First-principles data

At the DFT (r2SCAN) level, an unsupported nanowire of diameter 0.74 nm with its axis along [0001], made of Re in P63/mmc (periodic cell of 13 atoms, current parallel to the wire at 300 K, weighted by atomic-sphere projections) (remark: magnetic here, unlike the bulk, perhaps spuriously) shows a share of the ballistic conductance (on the undercoordinated atoms) of 96.0 %.